{"formula": "LiIn3P2Te2", "sg": "P-4m2, #115", "xc": "DFT (LDA)", "ΔE_f [eV atom⁻¹]": -0.4}